Calculated properties

Formula  Space group  Case  Method  Theoretical largest eigenvalue gap in the neighborhood of the Fermi level [eV]  Theoretical highest occupied to lowest unoccupied eigenvalue gap [eV]
K2 Se3 Sn1  P1̄, no. 2  neutral Se-on-Sn antisite (SeSn), 36-atom supercell  N12-SX  2.229  2.229
Bi1 Li1 Sr1  Pnma, no. 62  Na-for-Sr substitution (NaSr), site fraction 1/8  HSE06 hybrid DFT  1.049  0.000
Al1 As3 B2  I4̄m2, no. 119  -  DFT (PBEsol)  0.457  0.457
SrSn2Se3  C2/m  -  SCAN+rVV10  0.734  0.734